First-principles data

BiAsSe2S [No. 160]
functional: r2SCAN with spin-orbit coupling
CBM spin splitting (r2SCAN): 149 meV
linear spin-splitting coefficient at the conduction band minimum (r2SCAN): 2.10 eV Å
relative weight of the Rashba component in the r2SCAN conduction-band-edge spin texture: 100 %
single-axis share of the spin texture at the conduction band minimum in r²SCAN: 50 %
r2SCAN overall share of conduction-band-edge spins along a single axis: 50 %
r2SCAN VBM valley splitting: 0.000 meV

Hg11ZnS12 [P1]
functional: r2SCAN
formation energy from the elements: -0.3 eV/atom